Computed values

formula; space group; case; theory; remark; result
bare TiN(100); -; "N atom (bonded to 2 C and Ta; N-C 1.44 Å, N-Ta 2.06 Å) of intact adsorbed Ta(NMe2)5, coverage 0.86 per nm²"; r2SCAN+rVV10; -; height relative to the topmost heavy atom of the surface before adsorption 4.4 Å
cubic ruthenium aluminide (RuAl); Pm-3m, #221; point defect V_Al⁰, reconstructed by a single Ru jump (Ru site → Al site), energy of the removed Al taken from its elemental phase; r2SCAN+rVV10 on rescaled r2SCAN geometries; not checked against measurements; ΔEf 4.0 eV
one adsorbed Ge atom on an Ir(111) substrate; -; -; RPBE; not checked against measurements; energy change on adsorbing an isolated atom on the surface (negative if bound) -4.532 eV
F/Si(100), coverage 8.5 F nm⁻², adsorbed on the clean p(2×2) buckled-dimer reconstruction; -; surface unit cell of 1.18 nm²; r2SCAN+rVV10; a rebuilt layer, which a real surface needn't reach; "mean net atomic charge (Bader) of added F with 1 Si neighbors -0.87 e; d_F-Si (avg.), added F bound to 1 Si 1.596 Å"
Ru (0001), bare; -; "H2O adsorbed on a full inhibitor layer of ethanol (bound by EtOH → C2H5O* + ½ H2; 5.7 per nm²), 1.57 nm² surface unit cell"; transition-state theory on rev-vdW-DF2//r2SCAN+rVV10; "r2SCAN+rVV10 missed its lab check on layers' densities and losses; includes a rearrangement of the surface"; lg(k_des/s⁻¹), molecular desorption, T = 150 °C 12.2
gas-phase addition of NH₃ to MoOF₄ to form Mo(NH₂)(OH)F₄; -; -; PW6B95-D3(BJ)//ωB97X-D3(BJ) (ωB97X-V for some structures); not checked against measurements; 298 K activation enthalpy for the singlet channel measured from the separated-reactant asymptote 142.9 kJ mol⁻¹
substitutional F at the O site in amorphous InGaZnO₄ quenched at 3 K/ps; -; nearest neighbors of the original O atom: Ga (1.90 Å), Zn (1.92 Å), Zn (2.01 Å), In (2.30 Å); DD-PBE0; "a learned potential made the glass; not checked against measurements; one site in one model; a lower form of another sort isn't counted"; (+/-) defect level below the bottom of the conduction band -0.78 eV
HfO₂ in the polar orthorhombic Pca2_1 structure doped with Sn at 6.25% of cation sites and containing uncompensated O vacancies at 3.12% of O sites; -; fully relaxed, single Hf₃₀Sn₂O₆₂ SQS; DFT (LDA); not checked against measurements; "cell parameter a 5.200 Å; lattice constant b 4.962 Å; lattice parameter c 5.017 Å"
4H-silicon carbide; -; point defect V_C, quasi-cubic C site, spin moment 1 μB in charge state -1 and 0 μB in charge state -2; hybrid DFT (HSE06); "one charge is never the lowest (negative U); this level is far from its measurements; such barriers missed their lab check, and real ones can be far lower"; "height of the crossing point above the initial-state minimum in the configuration coordinate diagram, electron capture at q = -1 0.04 eV; Marcus electron-capture barrier, q = -1 0.02 eV; Marcus-theory energy barrier to hole capture, initial charge -2 1.61 eV"
hydroxylated α-Al2O3(0001), with 15.3 bridging OH per nm²; -; "C atom (in C9H24HfN3; bonded to 3 H and C; one of 3 alike) of the adsorbed product of the step O-H* + Hf(NEtMe)4 → O-Hf(NEtMe)3* + HNEtMe, coverage 0.73 per nm²"; r2SCAN+rVV10; the product may have lower forms; "interatomic distance between bonded C and H atoms 1.09 Å; d(C–C) 1.53 Å; height relative to the topmost heavy atom of the surface before adsorption 3.4 Å"
the gas-phase abstraction SiH(CH3)3 + H → SiH(CH2)(CH3)2 + H2; -; -; PBE0-D3(BJ)//ωB97X-D3(BJ); the same calculation in ωB97M-V missed its lab check on activation energies; enthalpy of activation at 298 K (doublet pathway, from separated reactants) 24.5 kJ mol⁻¹
NO adlayer on the Si-terminated NiSi₂(111) surface; -; 1.15 nm² surface supercell; rev-vdW-DF2; "not checked against measurements; the surface itself rearranges; lies above a mixture of thinner and denser layers in rev-vdW-DF2"; "integral adsorption energy per adsorbate at 3.5 nm⁻² (negative if bound) -1.79 eV; integral adsorption energy per adsorbate at 5.2 nm⁻² (negative if bound) -2.00 eV"
individual W atom on a free-standing 1H-MoSe₂ membrane with a defect cut from its upper face by removing one Mo and three Se atoms bonded to it; -; -; r2SCAN+rVV10; this method missed its lab check; "binding energy at the most stable site, relative to the free atom (positive = bound) 8.28 eV; transition-state energy for penetration relative to the free atom -6.07 eV; adsorption energy at the most stable site relative to bulk W, negative if more stable than the bulk 0.08 eV; E_f of the penetration transition state (μ_W = bulk W) 2.29 eV; relative energy of the deepest site (zero: adatom on pristine sheet) -6.70 eV; transition-state energy for passing through the sheet, relative to an adatom on the pristine sheet -4.48 eV"
SiO₂ (amorphous, dried, strained and exposed Si, free OH: 1.4/nm²); -; S atom (bonded to H and C, and to Si of the surface) of intact adsorbed EtSH, θ = 0.69 nm⁻²; PBEsol ΔSCF on r2SCAN+rVV10 geometries; "its lab check passed, but had no case like this; one small patch, and a learned potential made the glass; the surface is metastable, as it has a lower form; at best metastable, as a reacted form is lower"; S 2p3/2 binding energy (referenced to the vacuum level of the adsorbate-free surface, calibrated to one measured line) 170.84 eV
gas-phase reaction TiF2(OH)2 → TiF2(OH) + OH; -; -; a collision-limit estimate on ωB97M(2)//PBE0-D3(BJ); not checked against measurements; "upper-bound log10 k(p→∞) at 200 °C, with k in s⁻¹ -31.1; upper-bound log10 k(p→∞) at 300 °C, with k in s⁻¹ -22.6; upper-bound log10 k(p→∞) at 400 °C, with k in s⁻¹ -16.7"
amorphous HfO2 with 6.7 F per nm²; -; ligand transfer F* + NbCl5 → Cl* + NbFCl4, which hands Cl to a top Hf atom (originally bonded to 5 F and 1 O), 1.19 nm² cell; RPBE//r2SCAN+rVV10; "not checked against measurements; one patch of a glass that a learned potential made; the surface is metastable, as it has a lower form"; "pre-reaction adsorption energy, negative for a bound state 0.72 eV; reaction energy before product desorption, relative to the separated reactants 0.86 eV"
orthorhombic titanium disilicide (TiSi₂); Cmcm, #63; Hᵢ diffusion; r2SCAN+rVV10 on rescaled r2SCAN geometries; not checked against measurements; "energy barrier to diffusion parallel to the (010) plane uncorrected for zero-point vibrations 0.30 eV; diffusion barrier in the (010) plane with r2SCAN zero-point correction 0.25 eV"
borophosphosilicate glass with three B and two P to 14 Si (modelled as Si28B6P4O75); -; reaction P-O + H2 → P-H + H-O of one molecule with one P-O bond, at one 1.57 Å bond picked for a low product, with the attacked P bonded to 4 O, and the leaving O to 1 P and 1 Si at an angle of 163° to the bond; PBE0-D3(BJ) on r2SCAN+rVV10 geometries; "barely checked against measurements; the glass is a bond-switching model; probably about 0.2 eV too low, to judge by coupled cluster on molecules; the highest of 2 saddles; the H passes by way of another atom; a higher saddle may lie on the way"; "transition-state energy relative to the gas-phase molecule and pristine glass 2.16 eV; barrier height from the molecule's lowest-energy configuration adjacent to the bond 2.27 eV"
AlN(0001), with NH2 on three in four of the top Al atoms and NH3 on the rest, carrying the product of Ru(tmm)(CO)3 → Ru(tmm)(CO)2* + CO; -; reaction Ru(tmm)(CO)2* + H2 → Ru(tmm)(CO)(H2)* + CO, 1.00 nm² surface unit cell; r2SCAN+rVV10; "not checked against measurements; the adsorbed and transition states count from slightly different forms of the surface; the polar slab has an unscreened field; the precursor's own reaction is doubtful; the reference surface relaxed to a lower form"; activation barrier from the adsorbed state 2.13 eV
bare (110)-oriented molybdenum surface; -; adsorbed product of the step AlMe3 → AlMe2* + Me*, θ = 0.89 nm⁻²; r2SCAN on r2SCAN+rVV10 geometries; the product may have lower forms; Φ (with adsorbate) 4.23 eV
HfO₂ with the monoclinic P21/c structure and dual cation substitution by La (3.12%) and Nb (3.12%); -; fully relaxed, single Hf₃₀LaNbO₆₄ SQS; r2SCAN+rVV10; not checked against measurements; E − E_Pca2_1 -34.0 meV per formula unit
Co (0001), bare; -; MoOCl4 adsorbed, 0.84 nm² surface unit cell; transition-state theory on rev-vdW-DF2//r2SCAN+rVV10; "this method missed its lab check on desorption; the adsorbed molecule has a nearly broken bond"; "Arrhenius activation energy for molecular desorption (250 °C) 3.36 eV; lg(k_des/s⁻¹), molecular desorption, T = 150 °C -23.0; lg(k_des/s⁻¹), molecular desorption, T = 250 °C -15.3; lg(k_des/s⁻¹), molecular desorption, T = 350 °C -10.1; lg(k_des/s⁻¹), molecular desorption, T = 450 °C -6.4"
O-site vacancy in amorphous quaternary In–Ga–Zn–O, In:Ga:Zn = 3:1:1; -; 168-atom supercell, sample 6; DD-PBE0 + transition-state theory with r2SCAN prefactors; "a learned potential made the glass; not checked against measurements"; "log10 diffusion coefficient (cm²/s) of the defect with charge +2 at T = 100 °C -23.7; log10 diffusion coefficient (cm²/s) of the defect with charge +2 at T = 200 °C -18.5; log10 diffusion coefficient (cm²/s) of the defect with charge +2 at T = 300 °C -15.1; log10 diffusion coefficient (cm²/s) of the defect with charge +2 at T = 400 °C -12.8"
pristine (101) facet of anatase TiO₂; -; reaction Ti* + MoF6(g) → [1 Mo in Ti's place, with 2 F adsorbed]* + TiF4(g) at a top Ti atom (originally bonded to 5 O), surface unit cell of 1.55 nm²; RPBE//r2SCAN+rVV10; not checked against measurements; conversion-step reaction energy (negative = exothermic) -2.12 eV